Simulation summary

At the PET-MAD-S 1.6 (machine-learned potential) level, ZnTe (-0.5% biaxial strain in the (001) plane) shows an E_strain of 0.317 meV atom⁻¹ and an average in-plane normal stress (+ tensile, − compressive) of -0.344 GPa. According to GGA-PBEsol, Hg2Zn4SeTe5 (#156) has a calculated bandgap energy of 0.0 eV. At the PET-MAD-S 1.6 (machine-learned potential) level, AgLaPtAu (#160) shows an elastic tensor component C44 of 23.84 GPa, a Poisson's ratio (Hill) of 0.369, a polycrystalline longitudinal sound velocity of 3.078 km s⁻¹, a polycrystalline transverse sound velocity of 1.400 km s⁻¹ and a θD from the mean sound velocity of 166.9 K. At the BLYP level, VB3 (#166) shows an average volume per atom of 9 Å³/atom. At the r²SCAN level, RuPt2Al4 (R-3m) (-2% uniaxial strain along [0001]) shows a lowest zone-centre optic mode frequency (negative when imaginary) of 95.08 cm⁻¹. At the HSE level, AgCuIn2Te4 (#121) shows an average volume per atom of 32 Å³/atom. At the GGA-PBEsol level, Ag4TiS4 (#121) shows a lowest zone-centre optic mode frequency (negative when imaginary) of 17.71 cm⁻¹, an average high-frequency dielectric constant of 8.262 and a n_avg (long-wavelength limit, mean over directions) of 2.874. According to r²SCAN, GaAl2P2Sb (#119) (at 4 GPa) has an average volume per atom of 22 Å³/atom.